With r²SCAN, we obtain for Ta2NbRh (space group Ama2) a volume of 17.0 Å³/atom. With r²SCAN+rVV10, we obtain for RbSnSbSe3 (space group P21/m) a volume of 32.2 Å³/atom. With r²SCAN+rVV10, we obtain for TcI4 (technetium(IV) iodide) (space group P2/c) a volume of 36.2 Å³/atom. Calculations on U2TiS5 (space group Pnma) with r²SCAN yield a volume of 19.8 Å³/atom.